Calculated properties

Calculations on Y2MnH6 (space group Fm-3m) with DFT (r2SCAN) yield a highest magnetic moment on any atom of 0.38 μ_B, a spontaneous magnetization of 0.09 T, an abs((N_↑ − N_↓)/(N_↑ + N_↓)) at EF of 54 % and a FM stabilisation energy against the most favourable competing order of 37.2 meV per magnetic atom. Calculations on FeSb2 (space group Pnnm) with DFT (r2SCAN) yield a highest magnetic moment on any atom of 2.08 μ_B, a spontaneous magnetization of 0.00 T and an abs((N_↑ − N_↓)/(N_↑ + N_↓)) at EF of 0.0 %.